{"compound": "Ni2PtAl3", "space_group": "Cmmm", "system": "at the lattice parameters of Ni2CuAl3", "method": "MACE-MPA-0 (machine-learned potential)", "minimum optical phonon frequency ω_min at the Γ point (imaginary modes negative) [cm^-1]": 73.87}